DFT results

C in place of O with additional H near the interface of amorphous SiO2 atop amorphous InGaZnO4 in model 2 (depth in a-SiO2 = 1.7 Å, relative to interface 1) was studied in hybrid DFT (HSE06) (remark: one site in one model; one charge is only metastable; this method missed its lab check), where its transition level above valence band of amorphous InGaZnO4 (+1/0) equals 2.91 eV and its transition level above valence band of amorphous InGaZnO4 (0/-1) equals 3.72 eV.

missing O atom with N added, near the boundary of amorphous Al2O3 on amorphous InGaZnO4 (depth in a-Al2O3 = 2.0 Å, relative to interface 2) was studied in HISS (remark: one site in one model; the glass itself may hold the carrier; the same calculation in HSE06 missed its lab check), where its transition level above valence band of amorphous InGaZnO4 (0/-1) equals 3.37 eV.